DFT results

- intermediate in the aqueous cleavage of the Si-C bond of SiF3-CH3 (a cluster model of a low-k organosilicate) by HF2⁻, no further explicit waters, etchant at 1 mol/L, associative path; at this point: adduct: B3LYP-D4/C-PCM d(Si–C) for the bond to the leaving group 1.857 Å
- gaseous SiPh⁻, triplet, anion of: phenylsilicon: ωB97X-D3(BJ) Si–C distance (center to ligand) 1.911 Å
- the gas-phase ligand exchange SiH(CH3)3 + Al(CH3)3 → Si(CH3)4 + AlH(CH3)2: ωB97X-D3(BJ) d(Si–C) of the new bond in the first product 1.88 Å, MBO(Si–C) for the new bond in the first product 1.12, q_Hirshfeld(Si) in product 1 0.39 e, interatomic distance R(Al-H) of the newly created bond in the second product 1.59 Å, Al-H Mayer BO (bond formed, product 2) 0.94, Hirshfeld charge of the aluminum atom in the second product 0.55 e
- transition state for the gas-phase ligand-exchange reaction Si(CH₃)₄ + SiH₂Cl₂ → SiCl(CH₃)₃ + SiH₂ClCH₃, on the S = 0 spin surface: ωB97X-D3(BJ) r(Si–C) for the bond being formed 1.97 Å, BO_Mayer(Si–C) of the forming bond 0.82
- the second transition state in the aqueous cleavage of the Si-C bond of Si(OH)F2-CH3 (a cluster model of a low-k organosilicate) by water, 3 further explicit waters, in pure water, associative path; at this point: Si-C breaks and 2 H transfers: B3LYP-D4/C-PCM d(Si–C) for the bond to the leaving group 2.050 Å, abs(ν_imag) 1254 1/cm
- intermediate in the aqueous cleavage of the Si-C bond of Si(OSiH3)3-CH3 (a cluster model of a low-k organosilicate) by water (helped by ethylenediamine), 3 further explicit waters, etchant at 1 mol/L, associative path; at this point: adduct: B3LYP-D4/C-PCM d(Si–C) for the bond to the leaving group 1.878 Å
- intermediate in the aqueous cleavage of the Si-C bond of Si(OH)3-CH2SiH3 (a cluster model of SiC or SiCO) by F⁻ with NH4⁺, 3 further explicit waters, etchant at 1 mol/L, its parts already together, associative path; at this point: adduct: B3LYP-D4/C-PCM d(Si–C) for the bond to the leaving group 1.879 Å, length of the new Si-F bond 1.841 Å, angle θ between the newly formed bond and the bond to the leaving group (LG) 89 °
- first transition state in the aqueous cleavage of the Si-C bond of Si(CH2SiH3)(OH)2-CH2SiH3 (a cluster model of SiC or SiCO) by OH⁻, 3 further explicit waters, etchant at 1 mol/L, associative path; at this point: Si-O forms: B3LYP-D4/C-PCM d(Si–C) for the bond to the leaving group 1.887 Å, abs(ν_imag) 160 1/cm, bond-forming Si–O distance 2.227 Å, angle between the incoming and leaving groups at the reaction center 85 °
- intermediate in the aqueous cleavage of the Si-C bond of Si(OH)3-CH3 (a cluster model of a low-k organosilicate) by HF, 3 further explicit waters, etchant at 1 mol/L, associative path; at this point: adduct: B3LYP-D4/C-PCM d(Si–C) for the bond to the leaving group 1.876 Å, length of the new Si-F bond 1.779 Å, angle θ between the newly formed bond and the bond to the leaving group (LG) 91 °
- gaseous SiEtCl, name: chloro(ethyl)silicon: ωB97X-D3(BJ) Si–C distance (center to ligand) 1.889 Å, distance between Si and Cl 2.088 Å, angle between the Si–C and Si–Cl bonds 98 °
- first transition state in the aqueous cleavage of the Si-C bond of SiF3-CH3 (a cluster model of a low-k organosilicate) by HF with H3O⁺, 3 further explicit waters, etchant at 1 mol/L, its parts already together, associative path; at this point: Si-F forms: B3LYP-D4/C-PCM d(Si–C) for the bond to the leaving group 1.837 Å, abs(ν_imag) 156 1/cm, bond-forming Si–F distance 2.178 Å, angle between the incoming and leaving groups at the reaction center 83 °
- gaseous SiMe(NHMe)⁺, doublet, cation of: methyl(methylamido)silicon: ωB97X-D3(BJ) Si–C distance (center to ligand) 1.852 Å, distance between Si and N 1.646 Å, angle between the Si–C and Si–N bonds 120 °
- the transition state of the gas-phase ligand exchange Co(CH2CHCH2)(CO)3 + SiH2Cl2 → CoH(CO)3 + SiHCl2CH2CHCH2, singlet path: ωB97X-D3(BJ) r(Si–C) for the bond being formed 2.08 Å, BO_Mayer(Si–C) of the forming bond 0.67
- first transition state in the aqueous cleavage of the Si-C bond of Si(OH)3-CH2SiH3 (a cluster model of SiC or SiCO) by OH⁻, 3 further explicit waters, etchant at 1 mol/L, associative path; at this point: Si-O forms: B3LYP-D4/C-PCM d(Si–C) for the bond to the leaving group 1.866 Å, abs(ν_imag) 177 1/cm, bond-forming Si–O distance 2.392 Å, angle between the incoming and leaving groups at the reaction center 83 °
- second intermediate in the aqueous cleavage of the Si-C bond of Si(OH)3-CH2SiH3 (a cluster model of SiC or SiCO) by H3PO4, 3 further explicit waters, etchant at 1 mol/L, dissociative path; at this point: with the bond broken and nothing in its place: B3LYP-D4/C-PCM d(Si–C) for the bond to the leaving group 4.202 Å
- transition state of the gas-phase reaction Mo(MeCp)(CO)2(NO) + Si(NH2)4 → Mo(NH2)(CO)2(NO) + Si(NH2)3(cyclo[C(CH3)CHCHCHCH]), singlet path, step 1 of 2; second reactant: a molecular model of an amino group; surface modeled: silicon nitride: ωB97X-D3(BJ) (remark: another of the model's groups binds in the highest saddle, which may lie too low) Si–C distance (bond formed in the reaction) 2.09 Å, Mayer bond index of the Si-C bond that the reaction creates 0.72
- the first transition state in the aqueous cleavage of the Si-C bond of Si(OH)3-CH=CH2 (a cluster model of a low-k film, as made or after a plasma) by acid hydrolysis with H3O⁺, 3 further explicit waters, etchant at 1 mol/L, direct path with no adduct; at this point: H transfer: B3LYP-D4/C-PCM d(Si–C) for the bond to the leaving group 1.941 Å, abs(ν_imag) 514 1/cm
- second intermediate in the aqueous cleavage of the Si-C bond of SiF3-CH3 (a cluster model of a low-k organosilicate) by HF, 6 further explicit waters, etchant at 1 mol/L, associative path; at this point: adduct: B3LYP-D4/C-PCM d(Si–C) for the bond to the leaving group 1.887 Å, length of the new Si-O bond 2.068 Å, angle θ between the newly formed bond and the bond to the leaving group (LG) 178 °
- intermediate of the gas-phase reaction RuCp2 + Si(NH2)4 → Ru(NH2)Cp + Si(NH2)3(cyclo[CHCHCHCHCH]), singlet, with both the old and the new bonds; second reactant: a molecular model of an amino group; surface modeled: silicon nitride: ωB97X-D3(BJ) Si–C distance (bond formed in the reaction) 1.93 Å, Mayer bond index of the Si-C bond that the reaction creates 0.91
- gaseous SiMe(NC4H8)⁻, doublet, anion of: methyl(pyrrolidino)silicon: ωB97X-D3(BJ) (remark: more diffuse functions might bind the anion more; the ion is at best metastable) Si–C distance (center to ligand) 1.951 Å, distance between Si and N 1.811 Å, angle between the Si–C and Si–N bonds 97 °
- gaseous SiEt3: PBE0-D3(BJ) interatomic distance between the central silicon atom and the carbon atom of the ligand 1.889 Å, intrinsic atomic orbital charge on the central Si 0.80 e, net Bader charge on the Si center 2.06 e
- second transition state in the aqueous cleavage of the Si-C bond of Si(OH)3-CH3 (a cluster model of a low-k organosilicate) by OH⁻ with N(CH3)4⁺, 3 further explicit waters, etchant at 1 mol/L, its parts already together, associative path; at this point: Si-C breaks and H transfer: B3LYP-D4/C-PCM d(Si–C) for the bond to the leaving group 2.782 Å, abs(ν_imag) 306 1/cm
- gaseous Si(CF3), name: (trifluoromethyl)silicon: ωB97X-D3(BJ) distance between Si and C 1.966 Å
- first transition state in the aqueous cleavage of the Si-C bond of Si(CH2SiH3)2(OH)-CH2SiH3 (a cluster model of SiC or SiCO) by OH⁻, 3 further explicit waters, etchant at 1 mol/L, associative path; at this point: Si-O forms: B3LYP-D4/C-PCM d(Si–C) for the bond to the leaving group 1.883 Å, abs(ν_imag) 130 1/cm, bond-forming Si–O distance 2.458 Å, angle between the incoming and leaving groups at the reaction center 81 °